formula & symmetry & case & theory & remark & result \\
\hline
α-quartz SiO$_2$ & P3$_2$21, #154 & Al–S complex (Al$_\text{Si}$–S$_\text{O}$), C1 geometry, q = 0 & PBEsol at r2SCAN's lattice & - & mean distance from Al to 3 O neighbours (for the defect's Al) 1.715 Å \\
gaseous Ru(Me-amd)2(CO)2⁻ & - & doublet, anion of: dicarbonylbis(N,N'-dimethylacetamidinato)ruthenium & ωB97X-D3(BJ) & - & shortest Ru-N distance (center to ligand) 2.158 Å; longest Ru-N distance (center to ligand) 2.565 Å; Ru-C distance (center to ligand) 1.846 Å; C-Ru-C angle 92 degrees; smallest C-Ru-N angle 92 degrees; largest C-Ru-N angle 173 degrees \\
amorphous InGaZnO4 & - & O atom (neighbours Ga at 1.83 Å (which has 4 O), Ga at 1.92 Å (4 O), Zn at 2.12 Å (5 O)), defect-free, quenched sample 2, 1 eV broadening, energy scale calibrated to ZnO's measured peak & r2SCAN with a full core hole & such values missed their lab check; a learned potential made the glass & onset of the O K-edge absorption (where the cross-section reaches 0.25 Mb) 532.20 eV; centroid of the O K-edge absorption (over 528 to 548 eV) 538.35 eV; peak energy of the O K-edge absorption (1st of 3 peaks) 535.4 eV; peak energy of the O K-edge absorption (2nd of 3 peaks) 539.4 eV; peak energy of the O K-edge absorption (3rd of 3 peaks) 546.3 eV \\
rock-salt MgO with 8 Be for Mg in 16 formula units & - & one quasi-random cell, stress-free & r2SCAN+rVV10 & not checked against measurements; the rock-salt cell is probably only metastable & energy relative to 0.5 rock-salt MgO + 0.5 wurtzite BeO 474.1 meV per formula unit \\
wurtzite AlN with Zn on 4.17% of the cation sites and Ta on 2.08% of the cation sites & - & stress-free, one quasi-random Al45Zn2TaN48 cell & r2SCAN+rVV10 & - & mean Born effective charge of Al (perpendicular to c) 2.55 e; mean Born effective charge of Al (along c) 2.71 e; mean Born effective charge of Zn (perpendicular to c) 1.75 e; mean Born effective charge of Zn (along c) 1.88 e; mean Born effective charge of Ta (perpendicular to c) 3.68 e; mean Born effective charge of Ta (along c) 4.37 e \\
a-SiC:H with 42 at.% H (modeled as Si$_{40}$C$_{44}$H$_{60}$) & - & reaction Si-CH3 + NH3 → Si-NH2 + CH4 of one molecule with one Si-CH3 bond, at one 1.87 Å bond picked for a low transition state, with the attacked Si bonded to 1 H and 3 C, and the leaving C to 3 H and 1 Si at angles of 107°, 112° and 114° to the bond & r2SCAN+rVV10 & not checked against measurements; the glass is a bond-switching model & energy of the molecule beside the bond before it reacts (relative to the free gas and the empty glass) -0.09 eV \\
free pair of neutral beryllium and arsenic atoms & - & lowest electronic state found, relative to the separated-atom limit & scalar-relativistic LDA & not checked against measurements & interaction energy (0.8 Å apart) 63.07 eV; interaction energy (0.9 Å apart) 40.90 eV; interaction energy (1 Å apart) 27.06 eV; interaction energy (1.1 Å apart) 17.79 eV; interaction energy (1.2 Å apart) 11.35 eV; interaction energy (1.3 Å apart) 6.876 eV \\
free pair of neutral argon and rhenium atoms & - & lowest-energy state found, zero impact parameter, as a function of c.m. collision energy & scalar-relativistic CCSD(T) & not checked against measurements; lacks spin-orbit coupling, which matters here & distance of closest approach (at 1 eV) 2.462 Å; distance of closest approach (at 3 eV) 2.053 Å; distance of closest approach (at 10 eV) 1.684 Å; distance of closest approach (at 30 eV) 1.382 Å; distance of closest approach (at 100 eV) 1.082 Å \\
gas-phase dissociative electron attachment e⁻ + HfCl2(NEtMe) → HfCl2 + NEtMe⁻ & - & - & ωB97M-V//ωB97X-D3(BJ) & not checked against measurements & thermochemical threshold energy at 0 K 3.34 eV \\
the gas-phase reaction WF6 + Si(NH2)4 → W(NH2)F5 + SiF(NH2)3 & - & second reactant: a molecular model of an amino group; surface modeled: silicon nitride & PW6B95-D3(BJ)//ωB97X-D3(BJ) & not checked against measurements; part of the path wasn't followed, so the barrier may be higher & transition-state enthalpy at 298 K (relative to the separated reactants, singlet path) 25.8 kJ/mol \\
hydroxyl-covered hexagonal La$_2$O$_3$(0001) (OH coverage 10.0 nm⁻²) & - & reaction HfCl4 → HfCl3* + Cl*, 1.20 nm² surface unit cell, gas-phase pressure of 10 Pa & transition-state theory on ωB97M-V//r2SCAN+rVV10 & r2SCAN+rVV10 missed its lab check on sticking probabilities; includes a rearrangement of the surface; other bonds change too; the product can fall back, so it assumes a further step that takes 1 s; the slab has a lower form; the surface has many forms, and lower ones may exist & log10 of the net rate per site in s⁻¹, ignoring competing reactions (150 °C) 3.5; log10 of the net rate per site in s⁻¹, ignoring competing reactions (250 °C) 3.1; log10 of the net rate per site in s⁻¹, ignoring competing reactions (350 °C) 2.8; log10 of the net rate per site in s⁻¹, ignoring competing reactions (450 °C) 2.6 \\
lone Re atom on a substrate-free pristine GaS single layer & - & - & rev-vdW-DF2 on r2SCAN+rVV10 geometries & the same calculation in r2SCAN+rVV10 missed its lab check; a second code binds it more weakly & binding energy (at its deepest site, against the free atom, positive if bound) 4.26 eV \\
gas-phase dissociation FeCpCl(CO) → FeCpCl + CO & - & - & B2GP-PLYP-D3(BJ)//ωB97X-D3(BJ) & not checked against measurements; a ground state's spin is unsure & bond dissociation energy at 0 K 0.32 eV \\
gas-phase dissociative electron attachment e⁻ + iPrOH → iPr⁻ + OH & - & parent molecule: isopropanol & r2SCAN-D4//ωB97X-D3(BJ) & not checked against measurements & thermochemical threshold energy at 0 K 4.13 eV \\
hydroxylated monoclinic ZrO$_2$($\bar{1}$11) with 4.5 bridging OH nm⁻² & - & reaction C4H12NSi* + H2 → C4H13NSi + H* at a full inhibitor layer of bis(dimethylamino)dimethylsilane (bound by SiMe2(NMe2)2 + H* → SiC4H12N* + C2H7N; 2.3 per nm²), 1.33 nm² surface unit cell, gas-phase pressure of 10 Pa & transition-state theory on optB88-vdW//r2SCAN+rVV10 & r2SCAN+rVV10 missed its lab check on layers' densities and losses; a higher saddle may lie on the way & Arrhenius activation energy of the reaction from the adsorbed state (250 °C) 1.90 eV; log10 of the rate constant of the reaction from the adsorbed state in s⁻¹ (250 °C) -6.8; log10 of the reaction probability per collision (250 °C) -21.0 \\
gas-phase oxidative addition Ru(CH3)Cp(CO) + Si2H6 → Ru(SiH3)2(CH3)Cp(CO) & - & - & ωB97X-D3(BJ) & - & Si-Si distance (broken bond, in the product) 4.28 Å; Si-Si Mayer bond order (broken bond, in the product) 0.00; Ru-Si distance (new bond in the product) 2.38 Å; Ru-Si Mayer bond order (new bond in the product) 0.78; Hirshfeld charge on the Ru in the product 0.27 e \\
gas-phase dissociative ionization e⁻ + SnH3(NEt2) → SnH3⁺ + NEt2 + 2 e⁻ & - & - & B2GP-PLYP-D3(BJ)//ωB97X-D3(BJ) & not checked against measurements & thermochemical threshold energy at 0 K 10.14 eV \\
Si & - & Sb–vacancy pair (Sb$_\text{Si}$–V$_\text{Si}$), total spin moment of 0 μB in the +1 charge state and 1 μB in the 0 charge state & HISS & the spin is unsure; other motions may carry the capture; such barriers missed their lab check, and real ones can be far lower & Marcus capture barrier (electron capture at charge +1) 1.42 eV \\
lone Pd ad-atom directly on GaN(10$\bar{1}$0), with no layer in between & - & - & transition-state theory on rev-vdW-DF2 with r2SCAN+rVV10's prefactor & the same calculation in r2SCAN+rVV10 missed its lab check on barriers & rate per path of hopping in the second easiest direction (25 °C) 0.90 s⁻¹; rate per path of hopping in the second easiest direction (100 °C) 280 s⁻¹; rate per path of hopping in the second easiest direction (250 °C) 190000 s⁻¹; rate per path of hopping in the second easiest direction (400 °C) 7e+06 s⁻¹ \\
Al(CH$_3$)Cl$_2$_ads on nickel (111) & - & - & RPBE//rev-vdW-DF2 & the same calculation in rev-vdW-DF2 missed its lab check on binding energies; a bond is so stretched that an adsorbate may be little more than its pieces; some starts fell apart, so it may be short-lived & harmonic free energy of adsorption at 10 Pa (200 °C) 0.76 eV; harmonic free energy of adsorption at 10 Pa (300 °C) 1.01 eV; harmonic free energy of adsorption at 10 Pa (400 °C) 1.27 eV \\
O vacancy near the amorphous HfO$_2$/amorphous SiO$_2$ interface & - & 2-coordinated site (all Si) in amorphous SiO$_2$, 3.1 Å away from interface 1 & hybrid DFT (HSE06) & one site in one model & net spin moment (charge state -1) 1 μB; shortest distance across the vacancy, Si-Si (charge state -1) 2.88 Å; largest Hirshfeld spin of one atom, on Si (charge state -1) 0.41 μB \\
O dangling bond (backed by one Si) near the interface of SiO2 on Si(001) & - & 3.8 Å into the amorphous SiO2 from interface 1, total charge 0, reaction: O-H + H′2 → O-H′ + HH′ & hybrid DFT (HSE06) & one path at one site in one model; the reactants have a lower arrangement; this method missed its lab check & forward barrier 2.79 eV; reaction energy (final less initial state) -0.09 eV \\
short-circuited W(110)/Hf$_{0.5}$Zr$_{0.5}$O$_2$(001)/W(110) capacitor with a polar Pca2_1 film & - & single-domain ordered alloy film of 8 cation planes, atomically sharp contacts to bcc tungsten strained to match it, P with respect to cubic fluorite, 1/2 additional hydrogen per outermost cation at the upper contact, polarized toward the lower contact & LDA on r2SCAN+rVV10 geometries & not checked against measurements & out-of-plane electric field in the film (negative if it opposes the polarization) 0.3 MV/cm \\
anatase TiO2 & I41/amd & Rh on Ti's site & DFT (r2SCAN) & - & Bader charge of the Rh atom (defect charge +3) 2.08 e; Bader charge of the Rh atom (defect charge +2) 2.05 e; Bader charge of the Rh atom (defect charge +1) 1.92 e; Bader charge of the Rh atom (defect charge 0) 1.75 e; Bader charge of the Rh atom (defect charge -1) 1.50 e \\
amorphous organosilicate dielectric (SiCOH) averaging 0.33 methyl groups per silicon atom (simulated as Si$_{30}$C$_{10}$O$_{55}$H$_{30}$) & - & reaction Si-O + HF → Si-F + H-O of one molecule with one Si-O bond, one representative site, d(Si–O) = 1.61 Å, ∠Si–O–Si = 132°, attacked Si bound to 4 O, leaving O to 2 Si & r2SCAN+rVV10 & barely checked against measurements; the glass is a bond-switching model; probably about 0.2 eV too low, to judge by coupled cluster on molecules; the highest of 2 saddles & transition-state energy (relative to the free gas and the empty glass) 0.93 eV; activation barrier (from the molecule's lowest state beside the bond) 1.38 eV \\
reaction Ti(N(CH3)2)2Cl2(g) + Si3H8(g) → TiSi2(s) + 2 CH3NCH2(g) + SiCl2(g) + 5 H2(g) & - & - & r2SCAN+rVV10//rev-vdW-DF2 & this method missed its lab check, putting depositions too far uphill & electronic reaction energy 4.53 eV; reaction free energy with each gas at 1 bar (200 °C) 0.60 eV; reaction free energy with each gas at 1 bar (300 °C) -0.10 eV; reaction free energy with each gas at 1 bar (400 °C) -0.81 eV \\
gaseous TiCl3(NC4H8) & - & name: trichloro(pyrrolidino)titanium & ωB97M-V//ωB97X-D3(BJ) & - & change in the anion's energy on relaxing from the neutral's geometry -0.56 eV \\
a-Si$_3$N$_4$ slab terminated by NH$_2$ (4.3 nm⁻²) and NH (4.3 nm⁻²) & - & MoO2Cl2 adsorbed on a full inhibitor layer of benzenethiol (bound by PhSH + NH2* → C6H5S* + NH3; 3.4 per nm²), less one molecule per cell,, cell footprint 1.16 nm² & r2SCAN+rVV10 & not checked against measurements; one patch of a glass that a learned potential made; the slab has a lower form & molecular adsorption energy (negative if bound) -1.03 eV \\
SrMoO$_3$/t-PbTiO$_3$ (P4mm)/SrMoO$_3$ (001) junction with MoO$_2$-terminated electrodes at zero bias (short circuit) & - & 17 cation planes thick, ending in PbO, cubic perovskite SrMoO3 strained to fit the film, abrupt single-domain model, at the interface that the polarization points away from & r2SCAN+rVV10 & not checked against measurements & distance from the film's outermost cations to the electrode's first plane 2.39 Å; buckling of the electrode's first plane 0.10 Å; Bader charge of the nearer half of the electrode 1.19 e/nm²; mean Bader charge of the film's outermost O -1.16 e; greatest height of the film's O beyond its outermost cations 0.38 Å \\
Hf-doped rutile TiO$_2$ (1 Hf replacing Ti in 8 formula units) & - & biaxially strained (110) film, ε = -2%, space group C2/m & DFT-PBEsol & not checked against measurements; for one orientation of the dopants & lowest zone-center optical phonon (24-atom cell, no LO-TO splitting) 42 cm-1; highest zone-center optical phonon (24-atom cell, no LO-TO splitting) 851 cm-1 \\
gaseous InMe3(NHMe2) & - & name: (dimethylamine)trimethylindium & ωB97M-V//ωB97X-D3(BJ) & not checked against measurements & vertical ionization energy 8.42 eV; adiabatic ionization energy 7.41 eV \\
cubic CoSi$_2$ & Fm$\bar{3}$m, #225 & fluorite phase, (111)[$\bar{1}$$\bar{1}$2] shear deformation with the remaining strain components free to relax & DFT (r2SCAN) & past the first instability in r2SCAN & strain energy (at 35% shear strain) 244.5 meV/atom; strain energy (at 38.5% shear strain) 302.6 meV/atom; strain energy (at 42% shear strain) 363.8 meV/atom \\